Computed values

a 2-atom W cluster on Pt(111), lowest form found, unreacted with the surface / PBEsol (remark: the same calculation in r2SCAN+rVV10 missed its lab check) / binding energy per atom against isolated adatoms (positive if bound) -0.05 eV / energy to detach one atom as an isolated adatom -0.10 eV / energy per atom relative to the bulk metal 2.13 eV / binding energy per atom against free atoms (positive if bound) 7.01 eV
W_4 cluster on TiN(111) with O at 100% of the next-layer N sites, lowest-energy structure found, unreacted with the surface / r2SCAN+rVV10 (remark: this method missed its lab check; an idealized termination) / binding energy per atom against isolated adatoms (positive if bound) 1.06 eV / energy per atom relative to the bulk metal 3.42 eV / binding energy per atom against free atoms (positive if bound) 4.93 eV
Ru_n cluster (n = 3) adsorbed on a 1T-phase SnS2 monolayer, lowest-energy structure found, unreacted with the surface / r2SCAN+rVV10 (remark: this method missed its lab check; a much lower form may have been missed; rests on an intact structure that is metastable against reacting with the surface; its magnetic state differs between methods; the flat form isn't level) / binding energy per atom against isolated adatoms (positive if bound) -0.55 eV / energy to detach one atom as an isolated adatom 0.51 eV / energy per atom relative to the bulk metal 2.42 eV / binding energy per atom against free atoms (positive if bound) 4.25 eV
a 6-atom Ir cluster on monolayer MoTe2, lowest form found, unreacted with the surface / r2SCAN+rVV10 (remark: this method missed its lab check; rests on an intact structure that is metastable against reacting with the surface) / binding energy per atom against isolated adatoms (positive if bound) 1.36 eV / energy to detach one atom as an isolated adatom 1.67 eV / energy per atom relative to the bulk metal 2.78 eV / binding energy per atom against free atoms (positive if bound) 4.80 eV / energy to split into adsorbed clusters of 4 and 2 atoms 3.08 eV / energy to split into adsorbed clusters of 3 and 3 atoms 3.07 eV
Cu_6 cluster on Si(111):H with each top-layer Si atom bonded to one H, lowest-energy structure found, unreacted with the surface / rev-vdW-DF2 (remark: the same calculation in r2SCAN+rVV10 missed its lab check; an atom lies within the surface; includes the cost of raising sunken adatoms to the surface; a larger cell may hold a lower, longer shape; rests on an intact structure that is metastable against reacting with the surface) / binding energy per atom against isolated adatoms (positive if bound) 0.69 eV / energy to detach one atom as an isolated adatom 1.48 eV
titanium cluster (n = 6) on a bare theta-phase TaN(0001) substrate with an tantalum-terminated surface, lowest-energy structure found, unreacted with the surface / r2SCAN+rVV10 (remark: this method missed its lab check; a larger cell may hold a lower, longer shape; the program warned about an electronic state; the slab's magnetism may be an artefact) / binding energy per atom against isolated adatoms (positive if bound) -0.15 eV / energy to detach one atom as an isolated adatom -0.26 eV / energy per atom relative to the bulk metal -0.20 eV / binding energy per atom against free atoms (positive if bound) 5.08 eV / energy to split into adsorbed clusters of 4 and 2 atoms 0.18 eV / energy to split into adsorbed clusters of 3 and 3 atoms -0.38 eV
Cu_3 on clean tetragonal W2N(001) (β-Mo2N structure), lowest-energy structure found, unreacted with the surface / r2SCAN+rVV10 (remark: this method missed its lab check; the program warned about an electronic state; the slab's magnetism may be an artefact; the surface is metastable, as it has a lower form) / binding energy per atom against isolated adatoms (positive if bound) -0.01 eV / energy to detach one atom as an isolated adatom 0.52 eV
Ni cluster with 4 atoms on Al(111), lowest-energy structure found, unreacted with the surface / RPBE (remark: the same calculation in r2SCAN+rVV10 missed its lab check; a larger cell may hold a lower, longer shape; rests on an intact structure that is metastable against reacting with the surface) / binding energy per atom against isolated adatoms (positive if bound) 0.27 eV / energy to detach one atom as an isolated adatom 0.25 eV / energy per atom relative to the bulk metal 0.21 eV / binding energy per atom against free atoms (positive if bound) 3.93 eV / energy to split into adsorbed clusters of 2 and 2 atoms 0.46 eV
W cluster with 6 atoms on Ag(111), lowest-energy structure found, unreacted with the surface / PBEsol (remark: the same calculation in r2SCAN+rVV10 missed its lab check; rests on an intact structure that is metastable against reacting with the surface) / binding energy per atom against isolated adatoms (positive if bound) 3.58 eV / energy to detach one atom as an isolated adatom 4.23 eV / energy per atom relative to the bulk metal 2.81 eV / binding energy per atom against free atoms (positive if bound) 6.33 eV / energy to split into adsorbed clusters of 4 and 2 atoms 4.52 eV / energy to split into adsorbed clusters of 3 and 3 atoms 3.79 eV
Ti_2 on graphene, lowest-energy structure found, unreacted with the surface / rev-vdW-DF2 (remark: the same calculation in r2SCAN+rVV10 missed its lab check) / binding energy per atom against isolated adatoms (positive if bound) 0.95 eV / energy to detach one atom as an isolated adatom 1.90 eV / energy per atom relative to the bulk metal 2.65 eV / binding energy per atom against free atoms (positive if bound) 2.73 eV
5-atom Pd nanocluster on the hydroxylated α-Al2O3(0001) surface carrying 15.3 bridging OH per nm², lowest-energy structure found, unreacted with the surface / rev-vdW-DF2 (remark: the same calculation in r2SCAN+rVV10 missed its lab check) / binding energy per atom against isolated adatoms (positive if bound) 1.02 eV / energy per atom relative to the bulk metal 1.79 eV / binding energy per atom against free atoms (positive if bound) 2.24 eV / energy to split into adsorbed clusters of 3 and 2 atoms 3.17 eV
Sb_2 adsorbed on F-covered α-cristobalite SiO2(101) (4.9 F/nm²), lowest-energy structure found, unreacted with the surface / HSE06+D3(BJ)//r2SCAN+rVV10 (remark: the same calculation in r2SCAN+rVV10 missed its lab check) / binding energy per atom against isolated adatoms (positive if bound) 1.35 eV / energy to detach one atom as an isolated adatom 2.70 eV / binding energy per atom against free atoms (positive if bound) 1.60 eV
a 2-atom Mo cluster on W(110), with half a layer of O in threefold hollows (2×1), lowest form found, including any reaction with the surface / PBEsol (remark: the same calculation in r2SCAN+rVV10 missed its lab check; it reacts with the surface, and a lower structure may well be missing) / binding energy per atom against isolated adatoms (positive if bound) 1.13 eV / energy per atom relative to the bulk metal 1.26 eV / binding energy per atom against free atoms (positive if bound) 5.86 eV
Cu cluster with 4 atoms on Ir(111), lowest-energy structure found, unreacted with the surface / PBEsol (remark: the same calculation in r2SCAN+rVV10 missed its lab check) / binding energy per atom against isolated adatoms (positive if bound) 0.23 eV / energy to detach one atom as an isolated adatom 0.34 eV / energy per atom relative to the bulk metal 0.26 eV / binding energy per atom against free atoms (positive if bound) 3.82 eV / energy to split into adsorbed clusters of 2 and 2 atoms 0.60 eV
supported Nb_4 cluster on a single layer of WSe2, lowest-energy structure found, unreacted with the surface / PBEsol (remark: the same calculation in r2SCAN+rVV10 missed its lab check) / binding energy per atom against isolated adatoms (positive if bound) 2.48 eV / energy to detach one atom as an isolated adatom 3.39 eV / energy per atom relative to the bulk metal 2.97 eV / energy to split into adsorbed clusters of 2 and 2 atoms 4.62 eV
supported Pt_4 cluster on bare WC(0001), W-terminated, lowest-energy structure found, unreacted with the surface / RPBE (remark: the same calculation in r2SCAN+rVV10 missed its lab check; a larger cell may hold a lower, longer shape) / binding energy per atom against isolated adatoms (positive if bound) 0.02 eV / energy to detach one atom as an isolated adatom 0.06 eV / energy per atom relative to the bulk metal -0.88 eV / binding energy per atom against free atoms (positive if bound) 5.71 eV / energy to split into adsorbed clusters of 2 and 2 atoms 0.20 eV
a 3-atom Ru cluster on monolayer MoS2, lowest form found, unreacted with the surface / PBEsol (remark: the same calculation in r2SCAN+rVV10 missed its lab check) / binding energy per atom against isolated adatoms (positive if bound) 1.12 eV / energy per atom relative to the bulk metal 2.89 eV / binding energy per atom against free atoms (positive if bound) 4.88 eV
a 6-atom In cluster on Ru(0001), with a quarter layer of O in hcp hollows (2×2), lowest form found, unreacted with the surface / PBEsol (remark: the same calculation in r2SCAN+rVV10 missed its lab check; a larger cell may hold a lower, longer shape) / binding energy per atom against isolated adatoms (positive if bound) 0.12 eV / energy to detach one atom as an isolated adatom 0.10 eV / binding energy per atom against free atoms (positive if bound) 3.22 eV / energy to split into adsorbed clusters of 4 and 2 atoms 0.05 eV / energy to split into adsorbed clusters of 3 and 3 atoms -0.21 eV
Co_2/Ge(100)-p(2×2), clean, asymmetric dimers, most stable structure found, including reactions with the surface / r2SCAN+rVV10 (remark: this method missed its lab check; an atom lies within the surface; it reacts with the surface, and a lower structure may well be missing) / binding energy per atom against isolated adatoms (positive if bound) 0.57 eV / binding energy per atom against free atoms (positive if bound) 3.97 eV
Cu_n cluster (n = 2) adsorbed on a 1T-phase PtSe2 monolayer, lowest-energy structure found, unreacted with the surface / rev-vdW-DF2 (remark: the same calculation in r2SCAN+rVV10 missed its lab check) / binding energy per atom against isolated adatoms (positive if bound) 0.11 eV / energy to detach one atom as an isolated adatom 0.23 eV / energy per atom relative to the bulk metal 1.66 eV / binding energy per atom against free atoms (positive if bound) 1.93 eV
2-atom Ti cluster on the bare InP(110) surface, most stable structure found, including reactions with the surface / r2SCAN+rVV10 (remark: this method missed its lab check; an atom lies within the surface; it reacts with the surface, and a lower structure may well be missing) / binding energy per atom against isolated adatoms (positive if bound) 0.08 eV / energy per atom relative to the bulk metal 0.48 eV / binding energy per atom against free atoms (positive if bound) 4.40 eV
a 3-atom W cluster on Cu(100), lowest form found, unreacted with the surface / PBEsol (remark: the same calculation in r2SCAN+rVV10 missed its lab check) / binding energy per atom against isolated adatoms (positive if bound) 2.26 eV / energy to detach one atom as an isolated adatom 3.21 eV / energy per atom relative to the bulk metal 2.73 eV / binding energy per atom against free atoms (positive if bound) 6.41 eV
Ir cluster with 3 atoms on Rh(111), lowest-energy structure found, unreacted with the surface / r2SCAN+rVV10 (remark: this method missed its lab check; the slab's magnetism may be an artefact) / binding energy per atom against isolated adatoms (positive if bound) 0.73 eV / energy to detach one atom as an isolated adatom 1.31 eV / energy per atom relative to the bulk metal 1.69 eV / binding energy per atom against free atoms (positive if bound) 5.89 eV
a 2-atom Mn cluster on bare monoclinic HfO2(-111), lowest form found, unreacted with the surface / HSE06+D3(BJ)//r2SCAN+rVV10 (remark: the same calculation in r2SCAN+rVV10 missed its lab check; rests on an intact structure that is metastable against reacting with the surface) / binding energy per atom against isolated adatoms (positive if bound) 0.16 eV / energy to detach one atom as an isolated adatom 0.32 eV
6-atom W cluster on the bare GaN(10-10) surface, lowest-energy structure found, unreacted with the surface / r2SCAN+rVV10 (remark: this method missed its lab check; a larger cell may hold a lower, longer shape; the flat form isn't level) / binding energy per atom against isolated adatoms (positive if bound) 1.64 eV / energy per atom relative to the bulk metal 2.51 eV / binding energy per atom against free atoms (positive if bound) 5.84 eV / energy to split into adsorbed clusters of 3 and 3 atoms 3.81 eV
supported Ni_5 cluster on a single layer of MoSe2, lowest-energy structure found, unreacted with the surface / rev-vdW-DF2 (remark: the same calculation in r2SCAN+rVV10 missed its lab check; rests on an intact structure that is metastable against reacting with the surface) / binding energy per atom against isolated adatoms (positive if bound) 0.11 eV / energy to detach one atom as an isolated adatom 0.13 eV / energy per atom relative to the bulk metal 1.76 eV / energy to split into adsorbed clusters of 3 and 2 atoms 0.55 eV
2-atom Mo cluster on bare Si0.5Ge0.5(100), with buckled dimers (p(2×2)), lowest-energy structure found, unreacted with the surface / r2SCAN+rVV10 (remark: this method missed its lab check; may include a change of the surface itself; an atom lies within the surface; rests on an intact structure that is metastable against reacting with the surface) / binding energy per atom against isolated adatoms (positive if bound) 0.48 eV / energy to detach one atom as an isolated adatom 0.95 eV
a 6-atom Cu cluster on bare β-Si3N4(0001), lowest form found, unreacted with the surface / HSE06+D3(BJ)//r2SCAN+rVV10 (remark: the same calculation in r2SCAN+rVV10 missed its lab check; the surface is metastable, as it has a lower form) / binding energy per atom against isolated adatoms (positive if bound) 0.21 eV / binding energy per atom against free atoms (positive if bound) 3.42 eV / energy to split into adsorbed clusters of 4 and 2 atoms 0.50 eV
Co_n cluster (n = 6) adsorbed on a 1T-phase HfS2 monolayer, lowest-energy structure found, unreacted with the surface / PBEsol (remark: the same calculation in r2SCAN+rVV10 missed its lab check; a larger cell may hold a lower, longer shape; rests on an intact structure that is metastable against reacting with the surface; the program warned about an electronic state; the flat form isn't level) / binding energy per atom against isolated adatoms (positive if bound) -0.25 eV / energy to detach one atom as an isolated adatom -1.03 eV / energy per atom relative to the bulk metal 1.21 eV / binding energy per atom against free atoms (positive if bound) 4.61 eV / energy to split into adsorbed clusters of 4 and 2 atoms -0.78 eV / energy to split into adsorbed clusters of 3 and 3 atoms -1.44 eV
supported cluster of 5 palladium atoms on bare β-Mo2N(001), lowest-energy structure found, unreacted with the surface / PBEsol (remark: the same calculation in r2SCAN+rVV10 missed its lab check) / binding energy per atom against isolated adatoms (positive if bound) 0.04 eV / energy to detach one atom as an isolated adatom 0.44 eV / energy per atom relative to the bulk metal -0.06 eV / binding energy per atom against free atoms (positive if bound) 4.51 eV
a 2-atom Pt cluster on 4H-SiC(0001), with one H on each top Si atom, lowest form found, including any reaction with the surface / r2SCAN+rVV10 (remark: this method missed its lab check; it reacts with the surface, and a lower structure may well be missing) / binding energy per atom against isolated adatoms (positive if bound) 0.44 eV / energy per atom relative to the bulk metal 1.40 eV / binding energy per atom against free atoms (positive if bound) 4.71 eV
cluster of 4 W atoms on a 1L h-BN sheet, lowest-energy structure found, unreacted with the surface / rev-vdW-DF2 (remark: the same calculation in r2SCAN+rVV10 missed its lab check; a cluster changed between flat and heaped in this method; the flat form isn't level) / binding energy per atom against isolated adatoms (positive if bound) 4.06 eV / energy to detach one atom as an isolated adatom 5.45 eV / energy per atom relative to the bulk metal 4.32 eV / binding energy per atom against free atoms (positive if bound) 4.42 eV / energy to split into adsorbed clusters of 2 and 2 atoms 5.76 eV